Calculated properties

formula	case	theory	remark	vertical IP [eV]	adiabatic ionization potential [eV]
gaseous BMe2(OSiMe3)	name: dimethyl(trimethylsiloxy)borane	CCSD(T)//ωB97X-D3(BJ)	not checked against measurements	9.97	9.19